Computed values

r²SCAN+rVV10 on rev-vdW-DF2 geometries predicts that an ordered monolayer of the phosphonic acid C6H7O3P (R-PO(OH)2 → RPO3* + H2, R = phenyl) on bare Ir(111) (3.93 molecules per nm², 2 per cell) (remark: not checked against measurements; a thicker slab probably binds a little more strongly) has a grafting energy per molecule from the vapour onto the ungrafted surface (favourable when negative) of -1.48 eV.
r²SCAN predicts that interstitial H in non-crystalline Sn-Zn oxide of metal ratio Sn:Zn = 1:2 (charge state -1, H bonded to two Zn atoms (1.66 and 1.87 Å), closest O 2.55 Å away from H) (remark: a learned potential made the glass; this method's wavenumbers just missed their lab check) has a highest harmonic vibrational frequency of H of 1534 cm^-1 and a QB(H) of -0.47 e.
GGA-PBEsol gives the band of the symmetric Si-C stretch of CH3 bonded to Si (mixed with the symmetric Si-O stretch of O bonded to two Si; one mode per cell) at the reacting site before the step O-SiMe3* + Al2Me6 → O-Al2Me5* + SiMe4 (earlier: SiMe3(NMe2) binds at O-H and loses NMe2 as HNMe2) on α-cristobalite SiO2(101) with 4.9 single silanols per nm² (1.6 nm² cell) (remark: such values missed their lab check in r2SCAN+rVV10; less sure, as it couples to atoms that were held) a harmonic frequency of 585 cm^-1.
r²SCAN+rVV10 predicts that a slab model of the tetragonal ZrO₂ (101) surface (P42/nmc, free-standing, 6 cation layers) (indexed to 3.6 Å × 3.6 Å × 5.2 Å, uncovered surfaces, 1 Ce for Zr per 45 Å² of cell area, dopants mid-slab) (remark: not checked against measurements) has an E_sol(Ce) per Ce, fluorite CeO₂ absorbed, monoclinic ZrO₂ expelled of 0.364 eV per Ce and a magnitude of the doping-induced change in the vacuum-level step of 0.01 eV.
r²SCAN predicts that a Zn atom (bonded to 5 O; to 4 O without the defect; 2.57 Å from the defect) at interstitial H (charge +1; as a hydroxyl; nearest metals Zn at 2.2 Å, Zn at 2.4 Å, Zn at 2.6 Å, Zn at 2.7 Å and In at 2.8 Å) in amorphous InZnO_x (In/Zn = 1/5) (remark: such values missed their lab check; a learned potential made the glass) has a ⁶⁷Zn NQCC (C_Q) of -15.9 MHz and an EFG asymmetry parameter η of 0.79.
PBEsol on HSE06 geometries gives a Pt(Ga) center in monoclinic gallium sesquioxide (charge 0, spin 1/2, on the Ga site with 6 O at a mean 2.00 Å, about C1 symmetry, nucleus: Ga with 6 O at 1.94 to 2.06 Å, 3.1 Å from the atom with the most spin) (remark: the sign means little, as η is near 1) a nuclear quadrupole coupling constant (NQCC) of gallium-69 of 6.59 MHz.
HSE06 on r²SCAN geometries predicts that AlAs (F-43m) with O on 6.25% of the As sites (1.4×10²¹ cm⁻³) (periodic array of neutral dopants, at the undoped r2SCAN lattice, site symmetry 3m, no spin-orbit coupling) (remark: not checked against measurements) has a shift due to doping of the lowest-lying minority-spin state of the split conduction band minimum (CBM) of -0.681 eV, a spectral wt. (lowest CB-edge sublevel, minority spin) of 10 %, a shift due to doping of the second-lowest minority-spin level arising from the splitting of the conduction band minimum (CBM) of 0.041 eV, a minority-spin spectral weight of the second-lowest level of the split conduction band edge of 64 %, a doping-induced shift of the third-lowest level into which the conduction band edge splits, minority spin of 0.405 eV and a spectral weight of level 3 (third-lowest in energy) of the split conduction band edge, minority spin of 21 %.
r²SCAN on r²SCAN+rVV10 geometries predicts that a Cl atom (in Cl2Ga; bonded to Ga) of the adsorbed product of the step O-H* + GaCl3 → O-GaCl2* + HCl on hydroxylated wurtzite ZnO(0001), with 5.6 bridging OH per nm² (coverage 0.92 per nm²) (remark: the slab has an unscreened polarization field; the product may have lower forms) has a Q_Bader of Cl (ground state) of -0.62 e, a Bader charge on Cl in the core-hole state, including the charge of the hole of 0.11 e and a screening electrons gained by the adsorbate with the core hole (Bader count, which overstates charge transfer) of 0.26.
GGA-PBEsol gives the anatase polymorph of TiO₂ with 1 Er and 1 Ta incorporated substitutionally at Ti sites for every 16 formula units (relaxed to zero stress, lowest-energy configuration sampled) (remark: the same calculation in r2SCAN+rVV10 missed its lab check; the rutile cell can't hold a distortion that may lower it; these methods wrongly put other TiO2 phases below rutile) a relative energy (rutile = 0) of -52.7 meV per formula unit.
detailed balance with unit sticking on r²SCAN+rVV10//rev-vdW-DF2 gives BH₃/Rh(100) (remark: the same calculation in rev-vdW-DF2 missed its lab check on binding energies) a log10(k_des/s⁻¹) at 200 °C of -19.4, a log10(k_des/s⁻¹) at 300 °C of -13.2 and a log10(k_des/s⁻¹) at 400 °C of -8.9.
r²SCAN molecular dynamics gives the recoil ejection of O from the surface of bare bixbyite In2O3(111) (single recoil event of 7.58 eV, O knocked outward at 0° to the surface normal, starting 1.36 Å below the highest atom, 4 O-In bonds to the substrate, 1.78 nm² supercell at 0 K) a potential energy change ΔV at 5.68 fs along the trajectory of 0.37 eV, a potential energy change ΔV at 11.63 fs along the trajectory of 1.42 eV, a potential energy change ΔV at 17.13 fs along the trajectory of 2.79 eV, a potential energy change ΔV at 25.12 fs along the trajectory of 4.51 eV, a potential energy change ΔV at 35.67 fs along the trajectory of 5.48 eV and a potential energy change ΔV at 48.65 fs along the trajectory of 5.96 eV.
r²SCAN on HSE06 geometries predicts that a Ga(Al)-Y(Al) pair in sapphire (aluminum(III) oxide) (charge +1, spin 1/2, about C1 symmetry, nucleus: Y with 8 O at 2.07 to 3.07 Å, part of the defect, 4.24 Å from the atom with the most spin) (remark: the isotropic part lacks core polarization) has an isotropic part of the ⁸⁹Y hyperfine tensor of -5.21 MHz and an A_dip(⁸⁹Y) (A∥ = A_iso + 2A_dip) of -2.74 MHz.
harmonic transition-state theory on r²SCAN+rVV10//rev-vdW-DF2 predicts that the reaction SiCl4* → SiCl3* + Cl* on Si-terminated PtSi(011) (axes b < a < c) precovered with 17.7 Pt per nm² (1.58 nm² cell) (remark: the same calculation in rev-vdW-DF2 missed its lab check on clean surfaces' barriers; the saddle is mainly another motion than the bond's breaking; may be too fast, as any rise to the separated fragments isn't counted) has a log10 kf(200 °C) in s⁻¹ of 9.4, a log10 kf(300 °C) in s⁻¹ of 9.9, a log10 kf(400 °C) in s⁻¹ of 10.2 and a log10 of the fraction of gas-phase collisions with the surface that lead to reaction at 300 °C of 0.0.
HSE06 (partly with r²SCAN force constants) + T-matrix and Boltzmann transport predicts that a Pb(In) center in ZnInGaO₄ (IGZO) (R3m, no. 160) (ordered approximant, net defect charge +1 e, 1×10²⁶ defects/m³, e-ph scattering omitted) (remark: the same calculation in r2SCAN missed its lab check on dopants that give free carriers; the real, disordered material conducts heat much less well) has a mean phonon-defect scattering rate τ⁻¹ at 0.5 THz from the mass perturbation VM alone of 0.010 ns⁻¹, a mean phonon-defect scattering rate τ⁻¹ at 1 THz from the mass perturbation VM alone of 0.18 ns⁻¹, a mean phonon-defect scattering rate τ⁻¹ at 1.5 THz from the mass perturbation VM alone of 1.3 ns⁻¹, a mean phonon-defect scattering rate τ⁻¹ at 2 THz from the mass perturbation VM alone of 13 ns⁻¹, a mean phonon-defect scattering rate τ⁻¹ at 3 THz from the mass perturbation VM alone of 20 ns⁻¹ and a mean phonon-defect scattering rate τ⁻¹ at 4 THz from the mass perturbation VM alone of 36 ns⁻¹.
DD-r²SCAN predicts that a Sb(B) center in cubic boron monoarsenide (F4̄3m, no. 216) (total magnetic moment 1 μB for q = +1 and 0 μB for q = 0) (remark: from an extrapolated curve; such barriers missed their lab check, and real ones can be far lower) has a classical barrier for hole capture at charge state 0 (configuration-coordinate diagram) of 2.26 eV.
RPBE on r²SCAN geometries predicts that a Rh(Ti) center in Ti₅Si₃ (pentatitanium trisilicide) (P6₃/mcm, no. 193) (lowest of the nonequivalent sites, elemental-reference or zero-vacancy-energy bounds for the rich limits, equilibrium with other compounds disregarded) (remark: not checked against measurements) has a heat of solution of bulk rhodium at the Ti-rich limit of 0.01 eV and a heat of solution of bulk rhodium at the Si-rich limit of -1.19 eV.
harmonic transition-state theory on optB88-vdW//rev-vdW-DF2 gives the reaction AlI* → Al* + I* on Al-terminated D023-ZrAl3(110) (remark: the same calculation in rev-vdW-DF2 missed its lab check on barriers) a log10 kf(200 °C) in s⁻¹ of 10.4, a log10 kf(300 °C) in s⁻¹ of 10.8, a log10 kf(400 °C) in s⁻¹ of 11.0, a log10(k_rev/s⁻¹) at 300 °C, per site at unit coverages of 7.0 and a log10 of the fraction of gas-phase collisions with the surface that lead to reaction at 300 °C of 0.0.
r²SCAN+rVV10 predicts that (La_Hf, V_O) defect pair at the 180° domain wall parallel to (100) in the polar orthorhombic Pca2₁ phase of HfO₂ (opposite tetragonal pattern on the two sides of the wall, polar layers matched, in the +1 charge state, at (0, 0, 0) plus (-0.25, -0.25, 0.25) of the non-polar parent cell, 3-fold O position, 51 Å² wall area per defect) (remark: not checked against measurements; the wall slides freely from some places; the wall is held partway through a step, so it depends on the defects' spacing; uncorrected for its images' field, which can attract the wall) has a defect binding energy at the domain wall, where positive values favor binding of 1.074 eV.
r²SCAN gives an Ag(Zn)-Cl(S) pair in zinc-blende ZnS (charge 0, atom: Ag with 3 S at 2.44 Å and 1 Cl at 2.83 Å, part of the defect) a QTAIM atomic charge of Ag in the ground state of 0.38 e.
GGA-PBEsol predicts that the A-type step on the (111) surface of Co (cobalt metal) (Fm3̄m, no. 225) (no reconstruction, monolayer-high, from the (112) vicinal surface with 5.7 Å wide terraces) (remark: the same calculation in r2SCAN+rVV10 missed its lab check) has a step formation energy E_step per unit cell along the step of 523 meV and a ledge energy per unit length of 213.6 meV/Å.
rev-vdW-DF2 predicts that monolayer boron phosphide on a polar monolayer of α-In2Se3-type Ga2S3 (2×2 on √3×√3 cells, rotated by 30°, the polar layer strained to fit, the polar layer's dipole away from boron phosphide, which lies on its sixfold side) (remark: not checked against measurements; rough, as the gap is nearly or fully closed; this method probably binds layers somewhat too strongly) has an interlayer binding energy per unit area of 15.93 meV Å⁻².
HSE predicts that O on N's site next to Zn on Al's site in wurtzite AlN (P63mc) (charge +1, spin 1/2, about Cs symmetry, nucleus: N with 4 Al at 1.88 to 1.90 Å, 2.96 Å from the atom with the most spin) has a local p-channel spin population (PAW-sphere projection) of 0.035 electrons.
ωB97M-V/SMD//B3LYP-D4 predicts that the second transition state in the aqueous cleavage of the Ga-N bond of GaF2(H2O)-NHGa(OH)2(H2O) (a cluster model of GaN) by HF2⁻ (3 further explicit waters, etchant at 1 mol/L, a path on which the metal first binds the new group; at this point: Ga-F forms) has a Wiberg bond order between the central Ga and the leaving N of 0.57, an IAO partial charge of the central Ga of 1.47 e, an intrinsic atomic orbital (IAO) charge of the departing nitrogen of -0.95 e and a Wiberg bond index of the forming Ga–F bond of 0.09.
r²SCAN predicts that an O atom (bonded to 1 Ga and 3 Zn; 3.12 Å from the defect) at an O vacancy (charge +2; the missing O was bonded to 4 Zn; nearest metals Zn at 2.1 Å, Zn at 2.4 Å, Zn at 2.6 Å, Zn at 3.0 Å and Ga at 3.2 Å) in amorphous GaZnO_x (Ga/Zn = 1/5) (remark: not checked against measurements; a learned potential made the glass; includes a lasting rearrangement of the glass; without the cell's charged background, about 0.2 eV higher per unit of positive charge; with the core hole its sign may differ) has an O 1s binding energy shift in the initial-state approximation, relative to the O mean in the pristine film of 0.51 eV and an O 1s binding energy shift in the initial-state approximation, relative to the same atom without the defect of 0.16 eV.